Simulation summary

With PBEsol, we obtain for Li6PO5I in F-43m (remark: doubtful) a reciprocal of the direction-averaged inverse hole effective mass of 3.155 m_0. With LDA, we obtain for ScInAl2N4 in P3m1 a reciprocal of the direction-averaged inverse hole effective mass of 0.740 m_0. Calculations on C12H4F4Cl2Se2 in P-1 with r²SCAN+D3(BJ)-ATM (remark: doubtful) yield a reciprocal of the direction-averaged inverse hole effective mass of 1.033 m_0. With TASK, we obtain for NaNCO in R3m (+1.2% biaxial strain parallel to (0001)) a reciprocal of the direction-averaged inverse hole effective mass of 1.933 m_0. Calculations on GeH3BCl5PSi in P21/m (at 1 GPa) with r²SCAN+D3(BJ) (remark: doubtful) yield a reciprocal of the direction-averaged inverse hole effective mass of 1.784 m_0. Calculations on Al7PAs2Sb4 in R3m (at a pressure of 4 GPa) with r2SCAN yield a reciprocal of the direction-averaged inverse hole effective mass of 0.301 m_0. With LDA, we obtain for Sn2Sb2Te5 in P-3m1 (remark: doubtful: the gap is so narrow that the bands may be inverted) a reciprocal of the direction-averaged inverse hole effective mass of 0.108 m_0. Calculations on CH7P7O4 in Pc (at a pressure of 4.5 GPa) with LDA (remark: doubtful) yield a reciprocal of the direction-averaged inverse hole effective mass of 1.232 m_0.